crystal, case, theory, remark, result
bare NiAl(110), "surface Ni atom (bonded to 6 Al and 4 Ni, and to Br of the adsorbate; 0.2 Å below the adsorbate-free surface's top heavy atom; one of 2 alike) beside reacted HBr (split into Br (on Al and Ni) and H (on Ni)), coverage 1.08 per nm²", r²SCAN ΔSCF on r²SCAN+rVV10 geometries, "its lab check passed, but had no case like this; other products may be lower", "Ni 2p3/2 binding energy (referenced to the Fermi level, calibrated to one measured line) 852.51 eV; Ni 2p3/2 relative binding energy (substrate line set to zero) -0.36 eV; Ni 2p3/2 CLS in the initial-state approximation, relative to the substrate peak -0.32 eV; final-state (screening) contribution to the Ni 2p3/2 binding energy shift from the substrate line -0.04 eV"
"bare, unpassivated NiSi(010) (space group No. 62, Pnma setting, b shortest)", "surface Ni atom (bonded to H and 4 Si, and to Si of the adsorbate; 0.1 Å above the adsorbate-free surface's top heavy atom) beside reacted SiH3Cl (split into SiH3 (on Ni and Si) and Cl (on Si)), surface coverage 0.89 nm⁻²", r²SCAN ΔSCF on r²SCAN+rVV10 geometries, "its lab check passed, but had no case like this; the thin slab distorts; the surface is metastable, as it has a lower form; its calibration, in a metal, may not carry over; other products may be lower", "Ni 2p3/2 binding energy (referenced to the Fermi level, calibrated to one measured line) 853.27 eV"